DFT results

compound  space group  system  functional  remark  result
rhombohedral ordered Cd0.6Hg0.4Te  R3m  -  r²SCAN  -  enthalpy of formation -0.42 eV per atom
triclinic ordered ZnSn0.75Ge0.25N2  P1  pressure: 15 GPa  PBEsol  without LO-TO splitting  top zone-centre optical mode 759 1/cm